Relaxed structures from a DFT study of one added water molecule (whole or as two hydroxyls) in amorphous Ga2O3

They can include metastable forms and reference structures, such as a clean host or a free molecule. Learned potentials proposed many of the starting structures, and made any amorphous part.

A periodic cell (72 Ga and 108 O atoms), relaxed in r2SCAN:
180
Lattice="12.9124 0 0 0 12.9124 0 0 0 12.9124" pbc="T T T"
Ga 4.507 5.092 0.087
Ga 10.106 6.666 0.097
O 4.229 6.96 0.324
O 4.423 3.173 0.37
Ga 8.137 11.83 0.368
Ga 7.87 1.901 0.597
Ga 0.317 3.365 0.642
O 0.478 8.854 0.771
O 0.908 1.681 0.946
O 11.373 3.534 0.867
O 2.86 10.979 1.14
O 7.184 0.263 1.249
O 9.223 5.278 1.152
Ga 7.422 5.059 1.327
Ga 0.345 6.587 1.375
Ga 1.056 10.474 1.379
Ga 10.719 0.404 1.497
O 11.409 6.398 1.464
O 0.403 12.169 1.507
O 1.034 4.756 1.645
Ga 4.39 9.884 1.583
O 9.393 1.711 1.723
O 6.958 3.283 1.675
Ga 3.755 12.636 1.729
O 9.675 11.787 1.757
O 4.436 5.063 2.047
Ga 5.122 3.132 2.108
Ga 10.684 4.676 2.23
Ga 4.889 7.143 2.159
O 5.897 8.898 2.181
O 4.911 1.212 2.345
O 3.363 8.428 2.329
O 6.795 6.411 2.398
O 5.062 11.481 2.37
Ga 0.767 0.827 2.663
O 11.758 0.928 2.91
Ga 6.409 12.884 2.906
O 2.596 0.236 3.05
O 0.542 7.215 3.14
O 1.174 10.12 3.24
Ga 1.93 8.447 3.447
Ga 9.377 11.035 3.405
Ga 8.979 1.984 3.518
O 9.605 3.714 3.521
Ga 0.824 4.316 3.454
O 7.543 11.475 3.462
O 11.994 4.939 3.631
Ga 6.856 9.719 3.551
O 1.158 2.533 3.683
O 8.719 9.306 3.74
O 4.311 3.171 3.814
O 7.271 1.438 3.897
Ga 3.891 1.322 4.033
O 4.729 6.692 4.029
Ga 3.916 4.989 4.098
Ga 11.778 6.806 4.145
Ga 6.547 6.396 4.224
O 9.829 6.434 4.324
O 2.085 5.236 4.457
O 10.873 11.34 4.489
O 0.58 12.899 4.543
Ga 1.58 11.359 4.57
O 5.339 0.077 4.685
Ga 11.579 0.268 4.693
O 11.172 8.516 4.664
O 9.812 0.941 4.84
O 7.274 4.817 4.799
Ga 9.129 4.825 4.876
Ga 9.243 8.076 5.068
O 5.867 9.946 5.115
O 7.267 7.723 5.237
O 2.223 8.028 5.233
O 3.177 10.64 5.163
Ga 1.221 1.787 5.412
Ga 4.798 11.411 5.447
Ga 11.696 10.021 5.538
O 2.949 1.032 5.578
Ga 6.681 1.198 5.663
O 12.283 1.791 5.768
Ga 1.47 6.456 5.806
O 4.772 4.925 5.88
O 12.524 6.352 5.908
O 0.516 10.542 5.877
O 7.9 2.664 6.215
Ga 6.314 3.875 6.176
O 5.345 2.249 6.478
O 9.949 4.569 6.52
Ga 6.309 8.719 6.523
Ga 2.953 9.189 6.543
Ga 9.449 0.592 6.615
O 7.712 12.903 6.696
O 1.861 2.912 6.775
O 9.33 8.113 6.923
O 10.919 12.449 6.966
Ga 11.487 5.41 7.115
O 4.524 8.455 7.146
Ga 3.543 2.002 7.151
O 5.089 11.802 7.247
O 2.182 5.654 7.273
Ga 11.881 2.341 7.417
Ga 3.97 5.309 7.442
O 11.759 9.524 7.393
O 7.441 10.006 7.448
Ga 8.731 3.589 7.625
O 7.177 4.708 7.61
O 1.408 8.3 7.726
Ga 0.685 10.08 7.694
O 10.003 2.031 7.795
O 12.458 4.042 7.835
O 2.554 10.543 7.797
Ga 6.848 11.691 7.795
Ga 10.741 8.206 8.071
Ga 1.45 4.117 8.183
O 6.71 7.678 8.22
O 3.188 0.619 8.333
O 3.787 3.677 8.341
O 10.947 6.387 8.594
Ga 11.697 12.518 8.624
Ga 8.108 8.802 8.737
Ga 3.814 11.573 8.657
O 12.441 1.328 8.816
O 4.762 6.177 8.81
O 0.226 11.409 8.938
Ga 6.595 5.793 8.952
Ga 4.883 8.162 9.069
O 9.166 3.935 9.419
Ga 1.625 7.605 9.41
O 4.992 10.063 9.463
O 1.593 2.95 9.591
O 9.79 8.652 9.556
O 6.862 12.074 9.556
Ga 9.881 1.739 9.744
O 1.207 5.822 9.65
O 8.033 1.673 9.809
O 10.322 12.821 9.838
Ga 9.751 5.647 9.879
Ga 2.572 1.017 10.022
Ga 4.232 3.821 10.129
O 8.003 6.274 10.105
O 6.078 4.205 10.157
O 3.241 8.046 10.172
Ga 0.059 2.374 10.449
O 3.319 12.104 10.381
O 0.552 8.799 10.454
O 7.681 9.377 10.473
Ga 0.287 10.668 10.634
O 3.971 2.071 10.688
Ga 6.311 10.551 10.66
Ga 7.444 3.168 10.77
O 11.122 2.579 10.851
O 5.685 7.648 10.883
Ga 7.351 0.266 10.957
O 1.004 0.895 11.11
O 11.507 10.67 11.148
Ga 1.507 5.226 11.344
O 3.39 4.923 11.426
Ga 9.437 9.076 11.424
O 10.448 5.408 11.562
Ga 10.404 12.052 11.601
Ga 7.128 6.879 11.682
O 0.462 3.778 11.792
Ga 4.147 8.085 11.8
O 6.5 1.735 11.911
O 8.857 0.307 12.117
O 10.967 8.073 12.086
Ga 12.768 8.232 12.076
O 1.286 11.29 12.05
Ga 3.219 11.353 12.081
O 6.596 11.699 12.06
O 8.604 3.193 12.239
Ga 10.395 3.666 12.203
Ga 4.679 1.647 12.314
O 9.253 10.676 12.317
O 4.347 9.818 12.446
O 0.807 6.594 12.456
O 8.553 7.662 12.504
Ga 0.469 0.127 12.745
O 11.485 0.249 12.72
O 6.442 5.43 12.679
O 3.778 0.148 12.846

A periodic cell (72 Ga and 108 O atoms), relaxed in r2SCAN:
180
Lattice="12.9124 0 0 0 12.9124 0 0 0 12.9124" pbc="T T T"
Ga 4.492 5.034 0.11
Ga 10.133 6.761 0.078
O 4.472 3.11 0.341
O 4.314 6.919 0.307
Ga 8.061 11.678 0.317
Ga 7.851 1.77 0.572
Ga 0.279 3.411 0.634
O 0.45 8.884 0.833
O 0.814 1.703 0.919
O 11.351 3.611 0.882
O 9.227 5.319 1.106
O 7.126 0.155 1.219
O 2.798 11.034 1.178
Ga 7.441 4.992 1.344
Ga 0.319 6.64 1.42
Ga 1.021 10.498 1.445
Ga 10.66 0.319 1.508
O 11.383 6.481 1.472
O 0.321 12.177 1.522
Ga 4.351 9.881 1.572
O 9.355 1.635 1.732
O 6.969 3.224 1.685
O 0.997 4.787 1.662
Ga 3.78 12.645 1.71
O 9.634 11.69 1.756
O 4.425 5.003 2.047
Ga 5.136 3.092 2.103
Ga 4.891 7.133 2.149
Ga 10.674 4.742 2.229
O 5.861 8.879 2.19
O 4.963 1.187 2.349
O 3.335 8.391 2.305
O 6.797 6.38 2.378
O 5.009 11.446 2.438
Ga 0.745 0.845 2.624
O 2.597 0.412 2.919
O 11.706 0.93 2.886
Ga 6.419 12.864 2.912
O 0.512 7.241 3.188
O 1.168 10.09 3.278
Ga 9.345 11.008 3.432
Ga 8.991 1.97 3.532
O 9.565 3.727 3.46
Ga 0.783 4.319 3.466
Ga 1.945 8.429 3.47
Ga 6.805 9.743 3.533
O 7.527 11.473 3.525
O 11.96 4.979 3.633
O 1.034 2.525 3.72
O 4.324 3.137 3.832
O 8.673 9.291 3.763
O 7.296 1.395 3.909
Ga 3.909 1.291 4.012
O 4.732 6.66 4.017
Ga 3.925 4.952 4.112
Ga 6.555 6.416 4.21
Ga 11.759 6.856 4.194
O 9.81 6.488 4.295
O 2.09 5.216 4.436
O 0.591 12.832 4.411
Ga 11.576 0.232 4.618
Ga 1.54 11.293 4.628
O 10.823 11.345 4.554
O 5.353 0.067 4.705
O 7.259 4.846 4.804
Ga 9.111 4.854 4.809
O 11.132 8.552 4.834
O 9.834 0.933 4.887
Ga 9.222 8.095 5.109
O 5.801 9.913 5.092
O 3.156 10.613 5.19
O 7.283 7.687 5.306
O 2.255 7.996 5.251
Ga 1.243 1.656 5.374
O 2.955 0.848 5.535
Ga 4.776 11.412 5.466
Ga 6.701 1.194 5.681
Ga 11.589 10.089 5.731
Ga 1.48 6.421 5.79
O 12.367 1.464 5.913
O 4.756 4.915 5.925
O 12.549 6.335 5.876
O 0.447 10.561 5.929
O 7.854 2.705 6.171
Ga 6.312 3.881 6.195
O 9.971 4.597 6.401
O 5.332 2.228 6.506
Ga 6.282 8.732 6.505
O 1.985 2.814 6.647
Ga 2.968 9.15 6.572
Ga 9.455 0.472 6.654
O 7.68 0.004 6.783
Ga 11.554 5.288 7.048
O 9.38 8.198 7.01
Ga 3.579 1.858 7.081
O 4.551 8.441 7.177
O 10.729 12.195 7.199
O 2.141 5.613 7.275
O 5.099 11.796 7.272
Ga 11.861 2.21 7.447
O 7.419 10 7.392
Ga 3.945 5.337 7.484
O 9.969 2.025 7.636
Ga 8.788 3.628 7.557
O 12.568 3.893 7.632
O 11.765 9.563 7.581
O 7.192 4.668 7.657
O 1.423 8.338 7.743
Ga 0.742 10.149 7.724
O 2.629 10.516 7.81
Ga 6.836 11.66 7.872
Ga 1.545 3.944 8.061
Ga 10.878 8.101 8.112
O 6.755 7.635 8.266
O 3.225 0.58 8.356
O 3.624 3.726 8.395
O 11.235 6.343 8.495
Ga 8.234 8.712 8.555
Ga 3.838 11.565 8.698
O 4.76 6.218 8.83
O 0.396 11.598 8.823
Ga 11.474 12.363 8.867
O 12.04 1.311 9.034
Ga 6.568 5.747 8.978
O 9.745 4.096 9.111
Ga 4.957 8.197 9.089
Ga 1.653 7.688 9.442
O 1.451 2.77 9.475
O 5.128 10.105 9.486
Ga 9.992 2.128 9.634
O 9.762 7.991 9.642
O 8.063 2.186 9.727
O 1.204 5.949 9.723
O 6.841 12.176 9.661
Ga 9.865 5.855 9.825
O 9.768 0.196 9.855
Ga 2.472 0.987 9.999
Ga 4.088 3.804 10.174
O 5.896 4.218 10.192
O 7.959 5.916 10.217
O 3.306 8.091 10.177
O 8.018 9.633 10.161
O 11.465 11.265 10.448
O 3.156 12.028 10.383
Ga 7.808 0.53 10.538
Ga 12.905 2.394 10.538
O 0.542 8.942 10.473
Ga 0.352 10.835 10.507
O 3.841 2.052 10.713
Ga 6.48 10.514 10.698
O 5.829 7.805 10.93
O 11.102 2.646 11.041
Ga 7.22 3.297 11.004
O 0.927 0.877 11.128
Ga 1.482 5.321 11.383
Ga 9.402 9.054 11.367
O 3.335 4.93 11.487
Ga 10.278 12.22 11.526
O 10.466 5.52 11.559
Ga 7.142 6.768 11.694
O 6.513 1.685 11.822
O 0.531 3.803 11.789
Ga 4.206 8.076 11.807
O 11.005 8.236 12.105
Ga 12.824 8.301 12.102
O 1.153 11.289 12.084
Ga 3.13 11.321 12.108
O 8.693 0.291 12.168
Ga 4.707 1.586 12.25
O 9.434 10.705 12.223
O 8.549 3.219 12.305
Ga 10.305 3.804 12.268
O 8.545 7.689 12.438
O 6.591 10.946 12.422
O 0.797 6.661 12.509
O 4.123 9.752 12.514
O 11.408 0.204 12.719
O 6.455 5.322 12.673
Ga 0.389 0.128 12.758
O 3.857 0.073 12.81

A periodic cell (72 Ga, 2 H and 109 O atoms), relaxed in r2SCAN:
183
Lattice="12.9124 0 0 0 12.9124 0 0 0 12.9124" pbc="T T T"
Ga 4.48 5.048 0.054
Ga 10.105 6.771 0.08
O 4.266 6.941 0.249
O 4.45 3.1 0.31
Ga 8.161 11.583 0.508
Ga 7.846 1.725 0.553
Ga 0.263 3.432 0.649
O 0.826 1.73 0.921
O 11.334 3.617 0.897
O 0.375 8.915 0.857
H 7.724 9.228 1.028
O 9.202 5.314 1.078
O 7.126 0.107 1.23
O 2.753 11.002 1.221
Ga 7.417 4.983 1.34
Ga 0.28 6.647 1.447
Ga 10.704 0.4 1.532
O 11.344 6.485 1.476
O 7.673 10.067 1.504
Ga 0.955 10.517 1.478
O 0.298 12.213 1.537
O 6.939 3.215 1.646
O 9.341 1.663 1.737
O 0.963 4.805 1.693
Ga 4.179 9.787 1.704
Ga 3.814 12.603 1.736
O 9.752 11.768 1.83
O 4.402 5.031 1.958
Ga 5.109 3.118 2.069
Ga 4.762 7.032 2.145
Ga 10.648 4.76 2.235
O 4.965 1.189 2.331
O 3.127 8.271 2.269
O 5.62 8.747 2.292
O 6.787 6.369 2.371
O 5.024 11.369 2.439
Ga 0.767 0.879 2.629
Ga 6.465 0.033 2.948
O 2.611 0.407 2.906
O 11.739 1.031 2.905
O 0.414 7.24 3.222
Ga 6.813 9.886 3.279
O 1.094 10.102 3.307
Ga 8.986 2.016 3.532
O 9.518 3.779 3.457
Ga 0.743 4.334 3.497
Ga 1.825 8.422 3.508
Ga 9.33 11.058 3.476
O 1.065 2.546 3.732
O 11.917 4.978 3.661
O 7.558 11.626 3.684
O 4.287 3.164 3.794
O 7.269 1.518 3.905
O 8.637 9.375 3.891
Ga 3.898 1.312 3.994
O 4.682 6.589 4.028
Ga 3.872 4.925 4.237
Ga 6.526 6.441 4.187
Ga 11.703 6.864 4.241
O 9.772 6.52 4.314
O 0.598 12.855 4.407
O 2.039 5.226 4.489
Ga 11.579 0.265 4.606
Ga 1.514 11.302 4.647
O 10.836 11.39 4.587
O 5.342 0.111 4.675
O 7.212 4.86 4.813
Ga 9.063 4.888 4.825
O 9.839 0.982 4.88
O 11.109 8.569 4.891
O 5.807 9.941 4.944
Ga 9.181 8.132 5.138
O 3.146 10.618 5.149
O 2.2 8.007 5.277
Ga 1.239 1.66 5.38
O 7.268 7.627 5.363
Ga 4.785 11.414 5.37
O 2.956 0.868 5.527
Ga 6.697 1.238 5.667
Ga 1.437 6.438 5.848
Ga 11.563 10.12 5.762
O 12.369 1.46 5.932
O 12.512 6.34 5.911
O 4.712 4.894 5.987
O 0.428 10.583 5.956
O 7.846 2.732 6.192
Ga 6.306 3.908 6.219
O 9.94 4.616 6.41
Ga 6.243 8.805 6.364
O 5.325 2.246 6.503
Ga 9.464 0.492 6.639
O 1.98 2.819 6.65
Ga 2.96 9.174 6.554
O 7.687 0.032 6.722
O 9.372 8.203 7.042
Ga 3.578 1.866 7.074
Ga 11.522 5.282 7.073
O 4.556 8.453 7.119
O 5.079 11.809 7.195
O 10.699 12.194 7.231
O 2.109 5.611 7.318
O 7.363 9.99 7.352
Ga 11.85 2.204 7.463
Ga 3.912 5.339 7.541
O 9.962 2.033 7.647
Ga 8.774 3.639 7.575
O 12.55 3.89 7.643
O 11.752 9.573 7.618
O 7.175 4.678 7.688
Ga 0.728 10.156 7.743
O 1.423 8.353 7.771
O 2.61 10.544 7.773
Ga 6.827 11.689 7.753
Ga 1.522 3.927 8.064
Ga 10.875 8.101 8.14
O 3.214 0.584 8.348
O 6.732 7.62 8.324
O 3.608 3.71 8.411
O 11.226 6.344 8.518
Ga 8.21 8.695 8.505
Ga 3.817 11.598 8.646
O 0.383 11.608 8.843
O 4.731 6.236 8.866
Ga 11.45 12.369 8.895
Ga 6.552 5.761 9.002
Ga 4.957 8.203 9.04
O 12.03 1.313 9.054
O 9.734 4.105 9.121
O 5.087 10.122 9.391
O 1.436 2.769 9.487
Ga 1.659 7.727 9.477
O 6.863 12.216 9.548
Ga 9.977 2.139 9.651
O 8.05 2.184 9.73
O 9.74 7.966 9.664
Ga 9.849 5.863 9.84
O 1.179 6.006 9.765
O 9.76 0.21 9.884
Ga 2.45 0.971 9.997
O 8.072 9.69 10.083
Ga 4.064 3.765 10.19
O 5.865 4.209 10.207
O 3.324 8.156 10.18
O 7.941 5.898 10.253
Ga 6.51 10.547 10.443
O 3.141 12.014 10.369
O 0.544 8.969 10.508
Ga 0.341 10.857 10.528
O 11.455 11.281 10.484
Ga 7.803 0.523 10.552
Ga 12.89 2.407 10.556
O 3.827 2.012 10.717
O 5.867 7.908 10.945
Ga 7.202 3.292 11.004
O 0.916 0.883 11.135
O 11.09 2.671 11.05
Ga 9.417 9.064 11.337
Ga 1.462 5.345 11.405
O 3.304 4.912 11.468
O 10.447 5.53 11.571
Ga 10.257 12.24 11.559
Ga 7.125 6.789 11.698
O 6.501 1.659 11.811
O 0.517 3.821 11.802
Ga 4.235 8.145 11.802
O 10.986 8.236 12.102
Ga 12.805 8.31 12.121
O 1.15 11.309 12.105
Ga 3.101 11.33 12.113
O 8.662 0.256 12.197
O 9.403 10.707 12.208
O 6.566 11.161 12.154
Ga 4.699 1.561 12.257
O 8.534 3.198 12.298
Ga 10.277 3.817 12.287
O 0.777 6.678 12.544
O 8.509 7.745 12.462
O 4.215 9.832 12.556
H 5.818 10.784 12.645
O 11.404 0.251 12.722
O 6.437 5.343 12.661
O 3.886 0.023 12.829
Ga 0.38 0.156 12.77

A periodic cell (72 Ga, 2 H and 109 O atoms), relaxed in HSE06:
183
Lattice="12.9124 0 0 0 12.9124 0 0 0 12.9124" pbc="T T T"
Ga 4.492 5.064 0.038
Ga 10.101 6.769 0.076
O 4.271 6.959 0.243
O 4.465 3.103 0.291
Ga 8.157 11.575 0.508
Ga 7.85 1.723 0.56
Ga 0.25 3.434 0.64
O 0.8 1.735 0.92
O 11.324 3.631 0.886
O 0.366 8.946 0.856
H 7.746 9.223 1.033
O 9.193 5.317 1.08
O 7.136 0.106 1.233
O 2.76 11.007 1.222
Ga 7.407 4.992 1.334
Ga 10.701 0.388 1.538
O 11.332 6.481 1.475
Ga 0.264 6.615 1.458
O 7.677 10.06 1.504
Ga 0.965 10.526 1.484
O 0.311 12.218 1.531
O 6.937 3.223 1.637
O 9.344 1.654 1.745
O 0.948 4.789 1.701
Ga 4.182 9.791 1.709
Ga 3.818 12.61 1.733
O 9.754 11.757 1.833
O 4.418 5.034 1.923
Ga 5.105 3.132 2.051
Ga 4.763 7.028 2.141
Ga 10.634 4.758 2.23
O 4.976 1.197 2.331
O 3.137 8.276 2.281
O 5.617 8.75 2.306
O 6.783 6.365 2.381
O 5.018 11.377 2.441
Ga 0.765 0.878 2.624
Ga 6.469 0.031 2.947
O 2.616 0.448 2.878
O 11.739 1.002 2.911
O 0.411 7.236 3.216
Ga 6.815 9.881 3.283
O 1.109 10.095 3.308
Ga 8.998 2.008 3.539
O 9.517 3.775 3.464
Ga 0.732 4.326 3.504
Ga 1.825 8.411 3.507
Ga 9.331 11.048 3.473
O 11.912 4.981 3.65
O 1.036 2.541 3.744
O 7.561 11.619 3.674
O 4.276 3.175 3.775
O 7.285 1.504 3.909
O 8.636 9.372 3.892
Ga 3.907 1.32 3.978
O 4.676 6.558 4.019
Ga 6.517 6.435 4.191
Ga 11.699 6.857 4.24
Ga 3.862 4.913 4.273
O 9.768 6.513 4.325
O 0.612 12.842 4.398
O 2.029 5.216 4.497
Ga 11.587 0.248 4.612
O 10.828 11.383 4.6
O 5.345 0.114 4.672
Ga 1.514 11.287 4.652
O 7.211 4.867 4.834
Ga 9.059 4.883 4.827
O 9.854 0.985 4.891
O 11.103 8.556 4.88
O 5.812 9.955 4.949
Ga 9.172 8.124 5.133
O 3.148 10.621 5.159
O 2.188 8.004 5.284
Ga 1.243 1.64 5.372
O 7.253 7.636 5.354
Ga 4.785 11.421 5.373
O 2.964 0.863 5.505
Ga 6.7 1.238 5.663
Ga 11.568 10.097 5.75
O 12.508 6.329 5.907
Ga 1.431 6.432 5.852
O 12.388 1.413 5.953
O 4.704 4.89 6.007
O 0.423 10.576 5.952
O 7.837 2.732 6.201
Ga 6.303 3.907 6.231
O 9.936 4.611 6.409
Ga 6.242 8.815 6.365
O 5.322 2.245 6.49
Ga 9.463 0.493 6.643
O 1.998 2.796 6.639
Ga 2.957 9.176 6.56
O 7.687 0.035 6.718
O 9.364 8.216 7.034
Ga 3.585 1.837 7.056
Ga 11.521 5.27 7.07
O 4.557 8.468 7.122
O 5.081 11.816 7.197
O 2.099 5.596 7.319
O 10.681 12.2 7.256
O 7.355 9.995 7.358
Ga 11.848 2.189 7.459
O 9.963 2.034 7.647
Ga 8.774 3.638 7.574
O 12.554 3.873 7.61
Ga 3.9 5.337 7.559
O 11.756 9.553 7.597
O 7.17 4.668 7.698
Ga 0.723 10.16 7.739
O 1.436 8.372 7.788
O 2.606 10.557 7.766
Ga 6.827 11.695 7.75
Ga 1.529 3.897 8.041
Ga 10.863 8.098 8.129
O 3.217 0.585 8.348
O 6.731 7.628 8.317
O 3.596 3.719 8.427
O 11.202 6.338 8.5
Ga 8.208 8.699 8.502
Ga 3.816 11.597 8.646
O 0.369 11.593 8.848
O 4.741 6.243 8.858
Ga 11.447 12.375 8.905
Ga 6.555 5.77 8.995
Ga 4.964 8.213 9.04
O 12.017 1.317 9.058
O 9.726 4.103 9.12
O 5.095 10.131 9.391
O 1.423 2.761 9.472
Ga 1.667 7.761 9.499
O 6.887 12.212 9.543
Ga 9.982 2.139 9.649
O 8.056 2.175 9.733
O 9.745 7.973 9.654
Ga 9.843 5.862 9.835
O 1.171 6.055 9.797
O 9.764 0.217 9.903
Ga 2.453 0.976 9.995
O 8.075 9.68 10.082
Ga 4.067 3.769 10.197
O 5.869 4.208 10.218
O 7.94 5.925 10.236
O 3.339 8.168 10.184
Ga 6.523 10.551 10.435
O 3.152 12.026 10.367
O 0.553 8.985 10.537
Ga 0.34 10.863 10.538
O 11.461 11.299 10.493
Ga 7.818 0.517 10.553
Ga 12.892 2.413 10.557
O 3.823 2.018 10.716
O 5.873 7.917 10.942
O 11.093 2.683 11.044
Ga 7.195 3.265 10.999
O 0.92 0.899 11.138
Ga 9.421 9.061 11.336
Ga 1.463 5.362 11.414
O 3.303 4.915 11.47
O 10.425 5.528 11.568
Ga 10.258 12.239 11.571
Ga 7.131 6.801 11.688
O 6.501 1.645 11.804
O 0.523 3.831 11.8
Ga 4.25 8.165 11.804
O 10.987 8.227 12.098
Ga 12.803 8.314 12.14
O 1.164 11.336 12.096
Ga 3.108 11.344 12.113
O 8.659 0.247 12.203
Ga 4.7 1.562 12.249
O 9.402 10.705 12.203
O 6.567 11.144 12.151
O 8.528 3.19 12.293
Ga 10.266 3.817 12.279
O 8.514 7.747 12.458
O 0.772 6.683 12.57
O 4.219 9.847 12.561
H 5.814 10.764 12.625
O 11.403 0.244 12.732
O 6.441 5.369 12.658
O 3.893 0.029 12.831
Ga 0.379 0.162 12.768

A periodic cell (72 Ga and 108 O atoms), relaxed in HSE06:
180
Lattice="12.9124 0 0 0 12.9124 0 0 0 12.9124" pbc="T T T"
Ga 4.495 5.044 0.107
Ga 10.127 6.758 0.072
O 4.486 3.113 0.33
O 4.316 6.93 0.308
Ga 8.064 11.679 0.31
Ga 7.857 1.771 0.58
Ga 0.264 3.413 0.623
O 0.436 8.918 0.834
O 0.789 1.71 0.917
O 11.34 3.624 0.869
O 9.215 5.325 1.109
O 7.141 0.154 1.221
O 2.801 11.043 1.183
Ga 7.432 5.001 1.34
Ga 0.302 6.608 1.432
Ga 10.66 0.308 1.512
O 11.37 6.477 1.467
Ga 1.027 10.509 1.453
O 0.334 12.185 1.516
Ga 4.344 9.883 1.583
O 9.361 1.626 1.74
O 6.969 3.232 1.677
O 0.979 4.771 1.669
Ga 3.786 12.652 1.708
O 9.64 11.68 1.758
O 4.424 4.999 2.034
Ga 5.137 3.096 2.091
Ga 10.661 4.742 2.223
Ga 4.888 7.133 2.151
O 5.851 8.881 2.207
O 4.979 1.189 2.349
O 3.336 8.393 2.318
O 6.785 6.376 2.387
O 5.006 11.452 2.434
Ga 0.745 0.847 2.617
O 2.606 0.462 2.888
O 11.708 0.905 2.891
Ga 6.427 12.861 2.909
O 0.506 7.238 3.182
O 1.179 10.085 3.28
Ga 9.348 10.997 3.428
Ga 9.004 1.964 3.538
O 9.562 3.726 3.463
Ga 0.771 4.31 3.471
Ga 1.94 8.42 3.472
Ga 6.804 9.742 3.539
O 7.531 11.463 3.512
O 11.953 4.983 3.62
O 1.006 2.52 3.733
O 4.323 3.139 3.817
O 8.671 9.29 3.769
O 7.314 1.38 3.912
Ga 3.92 1.295 3.999
O 4.726 6.639 4.012
Ga 3.919 4.942 4.116
Ga 6.547 6.414 4.214
Ga 11.755 6.85 4.197
O 9.807 6.484 4.305
O 2.083 5.206 4.433
O 0.608 12.82 4.398
Ga 11.586 0.217 4.62
Ga 1.54 11.276 4.636
O 10.816 11.338 4.567
O 5.358 0.066 4.703
O 7.259 4.857 4.822
Ga 9.107 4.852 4.81
O 11.128 8.541 4.828
O 9.852 0.938 4.896
Ga 9.214 8.09 5.107
O 5.809 9.927 5.098
O 3.158 10.614 5.198
O 7.269 7.695 5.299
O 2.242 7.992 5.259
Ga 1.249 1.632 5.365
O 2.965 0.838 5.515
Ga 4.775 11.418 5.47
Ga 6.707 1.194 5.677
Ga 11.591 10.07 5.724
Ga 1.478 6.409 5.788
O 12.389 1.411 5.936
O 4.747 4.906 5.932
O 12.549 6.321 5.871
O 0.441 10.557 5.929
O 7.846 2.708 6.174
Ga 6.308 3.881 6.202
O 9.969 4.592 6.398
O 5.332 2.223 6.495
Ga 6.281 8.742 6.508
O 2.003 2.786 6.635
Ga 2.966 9.149 6.581
Ga 9.457 0.471 6.655
O 7.683 0.006 6.777
Ga 11.554 5.275 7.045
O 9.371 8.21 7.002
Ga 3.588 1.827 7.063
O 4.553 8.455 7.182
O 10.712 12.195 7.223
O 2.132 5.593 7.272
O 5.102 11.801 7.276
Ga 11.86 2.195 7.44
O 7.413 10.003 7.401
Ga 3.936 5.33 7.492
O 9.971 2.026 7.633
Ga 8.787 3.629 7.553
O 12.574 3.876 7.599
O 11.769 9.542 7.565
O 7.186 4.657 7.665
Ga 0.74 10.152 7.722
O 1.437 8.357 7.764
O 2.627 10.53 7.802
Ga 6.839 11.666 7.866
Ga 1.553 3.911 8.034
Ga 10.864 8.096 8.103
O 6.754 7.641 8.263
O 3.23 0.581 8.358
O 3.615 3.734 8.408
O 11.21 6.337 8.477
Ga 8.231 8.713 8.555
Ga 3.838 11.563 8.7
O 4.768 6.222 8.817
O 0.386 11.584 8.827
Ga 11.474 12.368 8.875
O 12.031 1.314 9.036
Ga 6.568 5.75 8.973
O 9.736 4.094 9.107
Ga 4.963 8.203 9.092
O 1.44 2.766 9.462
Ga 1.661 7.722 9.468
O 5.133 10.111 9.49
Ga 9.997 2.128 9.629
O 9.761 7.994 9.631
O 8.069 2.179 9.729
O 6.866 12.174 9.652
Ga 9.856 5.853 9.818
O 1.194 5.999 9.756
O 9.772 0.204 9.87
Ga 2.477 0.992 9.999
Ga 4.089 3.811 10.181
O 5.898 4.217 10.203
O 7.955 5.936 10.203
O 3.322 8.099 10.186
O 8.024 9.627 10.161
O 3.169 12.039 10.383
Ga 7.825 0.525 10.536
Ga 12.908 2.402 10.537
O 0.551 8.96 10.504
Ga 0.353 10.843 10.516
O 11.474 11.285 10.456
O 3.836 2.061 10.715
Ga 6.495 10.521 10.687
O 5.833 7.809 10.93
O 11.105 2.659 11.031
Ga 7.211 3.271 10.998
O 0.932 0.893 11.13
Ga 1.481 5.339 11.392
Ga 9.402 9.053 11.37
O 3.33 4.93 11.494
Ga 10.282 12.222 11.534
O 10.444 5.517 11.554
Ga 7.145 6.772 11.686
O 6.513 1.673 11.817
O 0.534 3.815 11.785
Ga 4.222 8.094 11.814
O 11.003 8.227 12.1
Ga 12.821 8.306 12.122
O 1.167 11.317 12.075
Ga 3.136 11.334 12.11
O 8.694 0.288 12.17
Ga 4.708 1.588 12.243
O 9.439 10.706 12.219
O 8.542 3.214 12.3
Ga 10.295 3.803 12.257
O 8.546 7.688 12.432
O 6.608 10.943 12.41
O 0.794 6.668 12.536
O 4.119 9.762 12.528
O 11.409 0.199 12.727
O 6.452 5.344 12.676
Ga 0.389 0.136 12.755
O 3.868 0.077 12.811
